Simulation summary

1. reaction Sc(Me-amd)3* → Sc(CH3NC(CH3)NCH2)(Me-amd)2* + H* on Al/Sc-terminated Al3Sc(111) precovered with 2.5 CH3CH(CH2)CH3 per nm², 2.03 nm² cell, Me-amd: N,N'-dimethylacetamidinate: harmonic transition-state theory on RPBE//rev-vdW-DF2 (remark: may be too fast, as any rise to the separated fragments isn't counted; the reactant is unbound in this method, so this means little) log10(kf/s⁻¹) at 200 °C 4.6, log10(kf/s⁻¹) at 300 °C 6.1, log10(kf/s⁻¹) at 400 °C 7.2
2. the reaction Rh(CH2CHCH2)(CO)2* + O* → Rh(CO)2* + CH2CH(CH2)O* on Rh(100): harmonic transition-state theory on RPBE//rev-vdW-DF2 (remark: the saddle is only one stage's, and another may be higher; a much lower path may exist; DFT didn't follow the whole path) common logarithm of the rate constant of the forward reaction in s⁻¹ per site, at 200 °C and unit coverages -0.3, common logarithm of the rate constant of the forward reaction in s⁻¹ per site, at 300 °C and unit coverages 2.0, common logarithm of the rate constant of the forward reaction in s⁻¹ per site, at 400 °C and unit coverages 3.6, log10 of the backward rate constant in site⁻¹ s⁻¹ at 300 °C and unit coverages 4.2
3. the reaction CF2C(O)CHC(CF3)O* → CF2C(O)CC(CF3)O* + H* on Al/Cu-terminated η2-CuAl(001) (axes b < c < a): harmonic transition-state theory on r2SCAN+rVV10//rev-vdW-DF2 (remark: the same calculation in rev-vdW-DF2 missed its lab check on barriers) log10(kf/s⁻¹) at 200 °C -4.3, log10(kf/s⁻¹) at 300 °C -1.1, log10(kf/s⁻¹) at 400 °C 1.1, log10 of the backward rate constant in site⁻¹ s⁻¹ at 300 °C and unit coverages 3.9
4. Al(CH3)2(a) + MoO2I2(a) → Al(CH3)2I(a) + MoO2I(a) on a Mo(111) surface: harmonic transition-state theory on rev-vdW-DF2 (remark: this method missed its lab check on barriers; a bond is so stretched that an adsorbate may be little more than its pieces; the barrier may be far too high, as the path may not begin at the reactant's lowest pose; the path's real top is probably higher; only an estimate, as no saddle converged) common logarithm of the rate constant of the forward reaction in s⁻¹ per site, at 200 °C and unit coverages -4.2, common logarithm of the rate constant of the forward reaction in s⁻¹ per site, at 300 °C and unit coverages -1.4, common logarithm of the rate constant of the forward reaction in s⁻¹ per site, at 400 °C and unit coverages 0.7
5. Ti(C6H6)2* → Ti(C6H6)* + C6H6* on the Si-terminated C49-TiSi2(021) surface (a < c < b): harmonic transition-state theory on rev-vdW-DF2 (remark: this method missed its lab check on barriers; the path may rise further; only an estimate, as no saddle converged) log10(kf/s⁻¹) at 200 °C 10.3, log10(kf/s⁻¹) at 300 °C 10.7, log10(kf/s⁻¹) at 400 °C 10.9, log10 of the backward rate constant in site⁻¹ s⁻¹ at 300 °C and unit coverages -8.2, log10 of the reactive sticking coefficient at 300 °C -0.1
6. reaction Al(Me-amd)(CH3)* → Al(Me-amd)* + CH3* on Al-terminated NiAl(100), Me-amd: N,N'-dimethylacetamidinate: harmonic transition-state theory on optB88-vdW//rev-vdW-DF2 (remark: the same calculation in rev-vdW-DF2 missed its lab check on barriers; the barrier may be too low, as DFT didn't follow the whole path) log10(kf/s⁻¹) at 200 °C 0.4, log10(kf/s⁻¹) at 300 °C 2.4, log10(kf/s⁻¹) at 400 °C 3.9, log10 of the backward rate constant in site⁻¹ s⁻¹ at 300 °C and unit coverages 2.5
7. reaction Co(tmeda)* → Co(CH3N(CH3)CH2CHN(CH3)CH3)* + H* on Co/Si-terminated CoSi2(110), tmeda: tetramethylethylenediamine: harmonic transition-state theory on RPBE//rev-vdW-DF2 log10(kf/s⁻¹) at 200 °C 8.4, log10(kf/s⁻¹) at 300 °C 9.4, log10(kf/s⁻¹) at 400 °C 10.1, log10 of the backward rate constant in site⁻¹ s⁻¹ at 300 °C and unit coverages 7.4
8. reaction Mo(Cp)* + H* → Mo* + CpH* on Mo/N-terminated β-Mo2N(001): harmonic transition-state theory on RPBE//rev-vdW-DF2 (remark: a lower minimum lies just before the saddle; only an estimate, as no saddle converged) common logarithm of the rate constant of the forward reaction in s⁻¹ per site, at 200 °C and unit coverages -10.6, common logarithm of the rate constant of the forward reaction in s⁻¹ per site, at 300 °C and unit coverages -6.5, common logarithm of the rate constant of the forward reaction in s⁻¹ per site, at 400 °C and unit coverages -3.7
9. reaction Ni(CH2CHCH2)(Cp)* → Ni(CH2CCH2)(Cp)* + H* on Ni-terminated δ-Ni2Si(100) (axes b < a < c): harmonic transition-state theory on optB88-vdW//rev-vdW-DF2 (remark: the same calculation in rev-vdW-DF2 missed its lab check on barriers; an adsorbate's ring lies on the surface, and has nearly left its metal; the barrier may be too low, as DFT didn't follow the whole path; DFT didn't follow the whole path) log10(kf/s⁻¹) at 200 °C -2.6, log10(kf/s⁻¹) at 300 °C 0.2, log10(kf/s⁻¹) at 400 °C 2.2, log10 of the backward rate constant in site⁻¹ s⁻¹ at 300 °C and unit coverages 2.8
10. dissociation of adsorbed CH3OH into adsorbed CH3O and H on the Al/Ru-terminated RuAl(110) surface: harmonic transition-state theory on r2SCAN+rVV10//rev-vdW-DF2 (remark: the same calculation in rev-vdW-DF2 missed its lab check on barriers; the slab's lower magnetic state isn't used) log10(kf/s⁻¹) at 200 °C 8.8, log10(kf/s⁻¹) at 300 °C 9.6, log10(kf/s⁻¹) at 400 °C 10.2, log10 of the backward rate constant in site⁻¹ s⁻¹ at 300 °C and unit coverages -0.2, log10 of the reactive sticking coefficient at 300 °C -0.2
11. the reaction SiO* → O* + Si* on Si-terminated Mo3Si(110) precovered with 11.8 O per nm², 1.35 nm² cell: harmonic transition-state theory on RPBE//rev-vdW-DF2 (remark: the surface itself rearranges; the layer rearranges into a higher form than its reference, and a lower one may exist; the layer has a lower arrangement that the search missed; the barrier may be too high, as the path starts above the reactants' lowest state; the saddle has no imaginary mode on a rigid slab) log10(kf/s⁻¹) at 200 °C -0.7, log10(kf/s⁻¹) at 300 °C 1.6, log10(kf/s⁻¹) at 400 °C 3.3
12. CHNH* → HCN* + H* on Al/Cu-terminated θ-CuAl2(101): harmonic transition-state theory on rev-vdW-DF2 (remark: this method missed its lab check on barriers) log10(kf/s⁻¹) at 200 °C 1.1, log10(kf/s⁻¹) at 300 °C 3.2, log10(kf/s⁻¹) at 400 °C 4.7, log10 of the backward rate constant in site⁻¹ s⁻¹ at 300 °C and unit coverages 2.5
13. the reaction Hf(NH)F2* → Hf(NH)F* + F* on Hf/N-terminated HfN(100): harmonic transition-state theory on RPBE//rev-vdW-DF2 log10(kf/s⁻¹) at 200 °C 0.6, log10(kf/s⁻¹) at 300 °C 2.6, log10(kf/s⁻¹) at 400 °C 4.0, log10 of the backward rate constant in site⁻¹ s⁻¹ at 300 °C and unit coverages 4.0
14. NH* scission (→ H* + N*) on HfSi(210), Si-terminated, with lattice parameters b < c < a: harmonic transition-state theory on r2SCAN+rVV10//rev-vdW-DF2 (remark: the same calculation in rev-vdW-DF2 missed its lab check on barriers) log10(kf/s⁻¹) at 200 °C -4.3, log10(kf/s⁻¹) at 300 °C -1.2, log10(kf/s⁻¹) at 400 °C 0.9, log10 of the backward rate constant in site⁻¹ s⁻¹ at 300 °C and unit coverages 1.5
15. Al(C2H5)3Cl* → Al(C2H5)3* + Cl* on the Al-terminated D0₂₃ ZrAl3(110) surface: harmonic transition-state theory on RPBE//rev-vdW-DF2 (remark: only an estimate, as no saddle converged; further bonds break past the saddle) log10(kf/s⁻¹) at 200 °C 9.9, log10(kf/s⁻¹) at 300 °C 10.5, log10(kf/s⁻¹) at 400 °C 10.9, log10 of the backward rate constant in site⁻¹ s⁻¹ at 300 °C and unit coverages 10.7
16. the reaction CF3C(O)O* → CF2C(O)O* + F* on Ir(111) precovered with 5.8 O per nm², 1.03 nm² cell: harmonic transition-state theory on rev-vdW-DF2 (remark: this method missed its lab check on clean surfaces' barriers) log10(kf/s⁻¹) at 200 °C -9.4, log10(kf/s⁻¹) at 300 °C -5.5, log10(kf/s⁻¹) at 400 °C -2.7, log10 of the backward rate constant in site⁻¹ s⁻¹ at 300 °C and unit coverages 0.0